RPBE run on a single H adatom on Fe(100) finished: shortest adatom–Fe bond length at the saddle point of the hop with the lowest activation energy = 1.74 Å, adatom z coordinate at the saddle point of the easiest hop, with the clean surface's topmost atom at z = 0 = 0.95 Å, Bader partial charge at the lowest-barrier hop's transition state = -0.41 e, absolute Hirshfeld spin moment of the adatom at the saddle point of the easiest hop = 0.01 Bohr magnetons